crystal; symmetry; case; experimental value; method; remark; formation energy [eV atom⁻¹]
Mo3W5; Im-3m; -; -; r2SCAN+D3(BJ)-ATM; -; 0.00
ordered GeSe0.25S0.75; P1, no. 1; -; -; r2SCAN-L; doubtful: it includes the strain energy of another functional's geometry; -0.24
CsBH2F2; P-4m2, no. 115; Pmm2 order with 67% unlike pairs; -; DFT (PBEsol); -; -1.66
GdAgIn; P-62m; -; -; DFT (PBEsol); -; -0.48
Nb-Au compound Nb3Au; P4/nmm, no. 129; -; -; hybrid DFT (HSE06); -; -0.11
Co-Ag-Sn compound Co4AgSn5; P4/mmm, no. 123; -; -; rev-vdW-DF2; doubtful: it includes the strain energy of another functional's geometry; 0.13
chromium selenide Cr3Se4; R-3, no. 148; -; -; DFT (LDA); doubtful: it includes the strain energy of another functional's geometry; -0.47
In4NP2As; I-42m; -; -; PET-OMat-S (machine-learned potential); -; -0.09
TlSe-type InGaSe2; I4/mcm; -; -; hybrid DFT (HSE06); -; -0.57
ordered Sn0.125Ge0.625Si0.25; Pmm2, no. 25; -; -; vdW-DF3-opt2; doubtful: it includes the strain energy of another functional's geometry; 0.05
Ni-Cu-In compound Ni2CuIn5; Imm2, no. 44; -; -; r2SCAN+rVV10; -; 0.00
Mn-Ir compound Mn2Ir; Fd-3m, no. 227; -; -; DFT (PBEsol); -; -0.06
Mn-Co-Sn compound Mn5CoSn6; Immm, no. 71; -; -; SevenNet-0 (machine-learned potential); -; -0.03
AgAlS2 (silver aluminum sulfide); Ama2, no. 40; -; -; DFT (r2SCAN); -; -0.81
BaHTeI; P63mc, no. 186; -; -; DFT (LDA); doubtful: it relaxed to a cell whose proportions differ from the given one's by over 8%; -1.26
Cd5HgS3Se3; P3m1; -; -; r2SCAN+D3(BJ); -; -0.67
Ti-Fe-Ni compound Ti4FeNi3; P4/mmm, no. 123; -; -; DFT (r2SCAN); -; -0.31
Ti-Mn-Mg compound TiMn2Mg; P4/mmm, no. 123; -; -; MACE-MPA-0 (machine-learned potential); -; 0.09
Pt2CuAl4; I4/mmm; -; -; hybrid DFT (HSE06); -; -0.48
ordered MgPbSb0.5P0.5As; P1, no. 1; -; -; DFT (PBEsol); -; -0.05
ordered Rb1.5K0.5SrPb; Pm, no. 6; -; -; PET-OMAD-S (machine-learned potential); -; -0.05
Au2Nb2SeS5; Cm; -; -; DFT (r2SCAN); -; -0.71
LiPbCoH6; P3m1; -; -; DFT (LDA); doubtful: it includes the strain energy of another functional's geometry; -0.23
C40 tantalum disilicide; -; -; formation enthalpy = -28 kcal/mol (298 K); DFT (r2SCAN); -; -0.45